Within r²SCAN-D4//ωB97X-D3(BJ), gaseous Mo(C2H4)(CO)2⁻ (doublet, anion of: dicarbonyl(ethylene)molybdenum) is found to have an electronic energy of the quartet relative to the doublet of 0.29 eV.

Within B2GP-PLYP-D3(BJ)//ωB97X-D3(BJ), gaseous MoCpCl(CO)⁺ (doublet, cation of: carbonylchloro(cyclopentadienyl)molybdenum) (remark: a ground state's spin is unsure) is found to have an electronic energy of the quartet relative to the doublet of 0.29 eV.

gaseous IrOF⁻ (doublet, anion of: fluorooxoiridium) was studied in B2GP-PLYP-D3(BJ)//ωB97X-D3(BJ), where its electronic energy of the quartet relative to the doublet equals 0.49 eV.

gaseous Mo(NMe2)4⁻ (doublet, anion of: tetrakis(dimethylamido)molybdenum) was studied in r²SCAN-D4//ωB97X-D3(BJ) (remark: the ion is at best metastable), where its electronic energy of the quartet relative to the doublet equals 0.16 eV.